Computed values

Within r2SCAN+D4, Nb4Ti2N3Cl6 in C2/m is found to have a bulk modulus of 51 GPa.
Within r2SCAN+rVV10, IrSr3O6 in P21/c is found to have a bulk modulus of 119 GPa.